First-principles data

Ge2SiAs3 (space group C2/m); r2SCAN+rVV10; stiffness coefficient c44: 25.4 GPa; stiffness coefficient c55: 20.2 GPa; stiffness coefficient c66: 32.4 GPa; stiffness coefficient c15: 15.0 GPa; stiffness coefficient c25: 8.4 GPa; stiffness coefficient c35: 20.1 GPa
In2CuSeS3 (space group P1); r2SCAN; stiffness coefficient c45: -0.4 GPa; stiffness coefficient c46: -0.2 GPa; stiffness coefficient c56: -0.7 GPa